Calculated properties

Q: What does PBEsol give for Cd3Ga5 [Pmm2]?
A: The ΔEf is 0.05 eV atom⁻¹.